| crystal | space group | functional | modulus of rigidity [GPa] | E [GPa] |
|---|---|---|---|---|
| ScTa4C5 | R-3m | DFT-r2SCAN | 217 | 523 |
| Zr5Ge3 | P63/mcm | DFT-r2SCAN | 80 | 199 |
| Tb2Ir2Cu | Immm | DFT-r2SCAN | 40 | 110 |
| CaSn(BO3)2 | R-3 | r2SCAN+U | 64 | 165 |
| Rh$_2$GeAs | Pmc2$_1$, #26 | DFT-r2SCAN | 85 | 220 |
| YNi$_3$Ge$_2$ | C2/m, #12 | DFT-r2SCAN | 66 | 172 |
| Gd$_3$GaO$_6$ | Cmc2$_1$, #36 | DFT-r2SCAN | 62 | 163 |
| double perovskite Sr$_2$CuIrO$_6$ | - | r2SCAN+U | 54 | 144 |